Computed values

With DFT-r2SCAN, we obtain for PtPdNi2Ge4 (Pm) (-3% uniaxial strain along [001]) a density of states N(E) averaged over approximately EF ± 0.2 eV of 0.267 states/eV per atom.
Calculations on Mg10LiPb (P-62m) with DFT-PBE yield a heat of formation of -0.02 eV atom⁻¹.
With MACE-MPA-0 (machine-learned potential), we obtain for Ga2 In3 Sb5 (R3m, #160) a heat of formation of -0.12 eV atom⁻¹.
Calculations on Cd1 Ge1 Mn1 O5 (C2/c, #15) with PBE+U yield a V/N of 12.0 A^3/atom.